Computed values

* c-Si, Au_Si-N_Si associate, charge +1, spin 1/2, about C1 symmetry, nucleus: Si with 4 Si at 2.35 to 2.39 Å, 5.97 Å from the atom with the most spin: HSE Voronoi spin population of the atom 0.021 electrons, integrated s spin density inside the atomic PAW sphere 0.001 electrons, net p-electron spin within the atom's projector augmented-wave sphere 0.008 electrons, d-orbital spin population in the atom's PAW sphere 0.001 electrons